DFT results

Crystal; Case; Method; Remark; Result
Ga-doped zinc-blende AlN (66.7% of cations replaced); zero stress, one Ga32Al16N48 special quasirandom structure (SQS); r²SCAN+rVV10; -; "effective number of nearest neighbors of Al 4.0; average length of bonds to Al 1.891 Å; effective number of nearest neighbors of Ga 4.0; average length of bonds to Ga 1.944 Å; effective number of nearest neighbors of N 4.0; average length of bonds to N 1.924 Å"
wurtzite-structure AlN containing 16.7 at.% magnesium and 16.7 at.% hafnium relative to total cations; (0001) epitaxial film, +2% biaxial strain, alloy modeled by one Al32Mg8Hf8N48 SQS; r²SCAN+rVV10; -; "effective number of nearest neighbors of Al 3.9; average length of bonds to Al 1.916 Å; effective number of nearest neighbors of Mg 4.0; average length of bonds to Mg 2.081 Å; effective number of nearest neighbors of Hf 4.0; average length of bonds to Hf 2.060 Å"
rutile-structured TiO2 with 2 aluminum substituted for titanium and 1 missing oxygen atom per 8 formula units; Cm (No. 8), one SQS, σij = 0; r²SCAN+rVV10; not checked against measurements; "effective number of neighbours coordinating aluminum 5.5; maximum Al displacement from the ideal position 0.35 Å; maximum O displacement from the ideal position 0.16 Å"
layered hexagonal Al0.83Sc0.17N doped with 2.08 cat% In, held flat; zero stress, one Al39Sc8InN48 special quasirandom structure (SQS); r²SCAN+rVV10; -; "effective number of nearest neighbors of Al 4.6; average length of bonds to Al 1.964 Å; effective number of nearest neighbors of In 4.7; average length of bonds to In 2.115 Å; effective number of nearest neighbors of Sc 4.9; average length of bonds to Sc 2.092 Å"
rock salt AlN with Zn on 6.25% of the cation sites and compensating vacancies on 2.08% of the N sites; stress-free, one quasi-random Al45Zn3N47 cell; r²SCAN+rVV10; -; "effective number of nearest neighbors of Al 5.9; average length of bonds to Al 2.018 Å; effective number of nearest neighbors of Zn 5.3; average length of bonds to Zn 2.091 Å; effective number of nearest neighbors of N 5.9; average length of bonds to N 2.021 Å"
wurtzite-structure AlN containing 4.17 at.% strontium and 4.17 at.% titanium relative to total cations; zero stress, one Al44Sr2Ti2N48 special quasirandom structure (SQS); r²SCAN+rVV10; -; "effective number of nearest neighbors of Al 4.0; average length of bonds to Al 1.897 Å; effective number of nearest neighbors of Sr 4.0; average length of bonds to Sr 2.342 Å; effective number of nearest neighbors of Ti 4.0; average length of bonds to Ti 1.924 Å"
rock-salt AlN doped with 50 at.% Er (cation basis); zero stress, one Al24Er24N48 special quasirandom structure (SQS); r²SCAN+rVV10; -; "effective number of nearest neighbors of Al 4.6; average length of bonds to Al 2.038 Å; effective number of nearest neighbors of Er 5.6; average length of bonds to Er 2.335 Å; effective number of nearest neighbors of N 4.5; average length of bonds to N 2.148 Å"
zinc blende AlN with Y on 41.7% of the cation sites; stress-free, one quasi-random Al28Y20N48 cell; r²SCAN+rVV10; -; "effective number of nearest neighbors of Al 3.9; average length of bonds to Al 1.926 Å; effective number of nearest neighbors of Y 4.0; average length of bonds to Y 2.238 Å; effective number of nearest neighbors of N 3.3; average length of bonds to N 1.991 Å"
lithium and titanium co-doped AlN, rocksalt phase, at 4.17% and 8.33% of the cation sites, respectively; zero stress, one Al42Ti4Li2N48 special quasirandom structure (SQS); r²SCAN+rVV10; -; "effective number of nearest neighbors of Al 5.9; average length of bonds to Al 2.021 Å; effective number of nearest neighbors of Li 6.0; average length of bonds to Li 2.120 Å; effective number of nearest neighbors of Ti 5.8; average length of bonds to Ti 2.036 Å"
wurtzite-structure AlN containing 4.17 at.% boron and 4.17 at.% gadolinium relative to total cations; zero stress, one Al44B2Gd2N48 special quasirandom structure (SQS); r²SCAN+rVV10; -; "effective number of nearest neighbors of Al 4.0; average length of bonds to Al 1.892 Å; effective number of nearest neighbors of B 3.9; average length of bonds to B 1.667 Å; effective number of nearest neighbors of Gd 4.0; average length of bonds to Gd 2.197 Å"
zinc blende AlN co-doped with 33.3% Ca and 16.7% Ta on the cation sites; zero stress, one Al24Ca16Ta8N48 special quasirandom structure (SQS); r²SCAN+rVV10; -; "effective number of nearest neighbors of Al 3.8; average length of bonds to Al 1.911 Å; effective number of nearest neighbors of Ta 3.9; average length of bonds to Ta 1.951 Å; effective number of nearest neighbors of Ca 3.9; average length of bonds to Ca 2.317 Å"
rock-salt Al0.67Sc0.33N doped with 8.33 at.% Ga (cation basis); zero stress, one Al28Sc16Ga4N48 special quasirandom structure (SQS); r²SCAN+rVV10; -; "effective number of nearest neighbors of Al 5.9; average length of bonds to Al 2.071 Å; effective number of nearest neighbors of Sc 5.9; average length of bonds to Sc 2.165 Å; effective number of nearest neighbors of Ga 5.8; average length of bonds to Ga 2.108 Å"
antipolar orthorhombic (Pbca) Hf0.5Zr0.5O2 with Al on 12.5% of the cation sites, Ti on 6.25% of the cation sites and compensating vacancies on 3.12% of the O sites; stress-free, one quasi-random Hf13Zr13Al4Ti2O62 cell; r²SCAN+rVV10; -; "effective number of nearest neighbors of Al 5.1; average length of bonds to Al 1.899 Å; effective number of nearest neighbors of Hf 6.6; average length of bonds to Hf 2.124 Å; effective number of nearest neighbors of Zr 6.6; average length of bonds to Zr 2.135 Å"
layered hexagonal (held flat) Al0.67Sc0.33N with Gd on 4.17% of the cation sites; stress-free, one quasi-random Al30Sc16Gd2N48 cell; r²SCAN+rVV10; -; "effective number of nearest neighbors of Al 4.4; average length of bonds to Al 1.979 Å; effective number of nearest neighbors of Sc 4.8; average length of bonds to Sc 2.118 Å; effective number of nearest neighbors of Gd 4.9; average length of bonds to Gd 2.244 Å"
wurtzite-structure AlN containing 25 at.% magnesium and 25 at.% titanium relative to total cations; zero stress, one Al24Mg12Ti12N48 special quasirandom structure (SQS); r²SCAN+rVV10; -; "effective number of nearest neighbors of Al 3.9; average length of bonds to Al 1.897 Å; effective number of nearest neighbors of Mg 3.9; average length of bonds to Mg 2.062 Å; effective number of nearest neighbors of Ti 3.8; average length of bonds to Ti 1.915 Å"
wurtzite Al0.75Sc0.25N with Zn on 2.08% of the cation sites and O on 2.08% of the anion sites; stress-free, one quasi-random Al35Sc12ZnN47O cell; r²SCAN+rVV10; -; "effective number of nearest neighbors of Al 4.0; average length of bonds to Al 1.900 Å; effective number of nearest neighbors of Sc 4.0; average length of bonds to Sc 2.071 Å; effective number of nearest neighbors of Zn 3.8; average length of bonds to Zn 2.016 Å"
layered hexagonal AlN doped with 16.7 cat% La, held flat; in-plane lattice fixed to that of wurtzite (0001) at 0% biaxial strain, one Al40La8N48 special quasirandom structure; r²SCAN+rVV10; -; "effective number of nearest neighbors of Al 3.5; average length of bonds to Al 1.858 Å; effective number of nearest neighbors of La 3.7; average length of bonds to La 2.318 Å; effective number of nearest neighbors of N 3.0; average length of bonds to N 1.859 Å"
layered hexagonal (held flat) Al0.83Sc0.17N with Lu on 4.17% of the cation sites; stress-free, one quasi-random Al38Sc8Lu2N48 cell; r²SCAN+rVV10; -; "effective number of nearest neighbors of Al 4.6; average length of bonds to Al 1.968 Å; effective number of nearest neighbors of Lu 4.9; average length of bonds to Lu 2.146 Å; effective number of nearest neighbors of Sc 4.9; average length of bonds to Sc 2.094 Å"
wurtzite-structure AlN containing 16.7 at.% calcium and 16.7 at.% hafnium relative to total cations; (0001) epitaxial film, +2% biaxial strain, alloy modeled by one Al32Ca8Hf8N48 SQS; r²SCAN+rVV10; -; "effective number of nearest neighbors of Al 3.8; average length of bonds to Al 1.924 Å; effective number of nearest neighbors of Ca 4.2; average length of bonds to Ca 2.303 Å; effective number of nearest neighbors of Hf 4.0; average length of bonds to Hf 2.061 Å"
La-doped wurtzite Al0.75Sc0.25N with La on 8.33% of cation sites; (0001) epitaxial film, -2% biaxial strain, alloy modeled by one Al32Sc12La4N48 SQS; r²SCAN+rVV10; -; "effective number of nearest neighbors of Al 4.0; average length of bonds to Al 1.898 Å; effective number of nearest neighbors of La 4.0; average length of bonds to La 2.305 Å; effective number of nearest neighbors of Sc 3.9; average length of bonds to Sc 2.075 Å"
layered hexagonal AlN doped with 4.17 cat% In, held flat; zero stress, one Al46In2N48 special quasirandom structure (SQS); r²SCAN+rVV10; -; "effective number of nearest neighbors of Al 4.6; average length of bonds to Al 1.948 Å; effective number of nearest neighbors of In 4.9; average length of bonds to In 2.125 Å; effective number of nearest neighbors of N 4.6; average length of bonds to N 1.952 Å"
zinc blende Al0.67Sc0.33N with Ca on 12.5% of the cation sites and compensating vacancies on 4.17% of the N sites; stress-free, one quasi-random Al26Sc16Ca6N46 cell; r²SCAN+rVV10; -; "effective number of nearest neighbors of Al 3.8; average length of bonds to Al 1.897 Å; effective number of nearest neighbors of Sc 3.9; average length of bonds to Sc 2.086 Å; effective number of nearest neighbors of Ca 3.5; average length of bonds to Ca 2.297 Å"
layered hexagonal (held flat) Al0.75Sc0.25N with O on 6.25% of anion sites and compensating vacancies on 2.08% of cation sites; zero stress, one Al35Sc12N45O3 special quasirandom structure (SQS); r²SCAN+rVV10; -; "effective number of nearest neighbors of Al 4.6; average length of bonds to Al 1.961 Å; effective number of nearest neighbors of Sc 4.9; average length of bonds to Sc 2.097 Å; effective number of nearest neighbors of N 4.5; average length of bonds to N 1.991 Å"
polar orthorhombic (Pca21) Hf0.5Zr0.5O2 with Al on 6.25% of the cation sites and W on 3.12% of the cation sites; stress-free, one quasi-random Zr15Hf14Al2WO64 cell; r²SCAN+rVV10; -; "effective number of nearest neighbors of Al 5.7; average length of bonds to Al 1.962 Å; effective number of nearest neighbors of Hf 6.6; average length of bonds to Hf 2.123 Å; effective number of nearest neighbors of Zr 6.6; average length of bonds to Zr 2.138 Å"